tetragonal YIn(AsO4)2 in No. 119 was studied in r²SCANh, where its theoretical energy gap equals 4.37 eV.

Within HSE06, tetragonal SrMn2Sb2 in No. 109 is found to have a theoretical energy gap of 1.12 eV.

Within DD-RSH-CAM with spin-orbit coupling, monoclinic ZnAl2S4 (zinc aluminum sulfide) in No. 7 is found to have a theoretical energy gap of 5.23 eV. Experimentally, ZnAl2S4 (layered hexagonal) has a band gap of 4.36 eV.

LiPN2 in Pna21 was studied in HSE06, where its theoretical energy gap equals 6.44 eV.